Calculated properties

According to DFT-LDA, LaSeO3Cl in P21/m has a computed minimum direct band gap of 4.544 eV.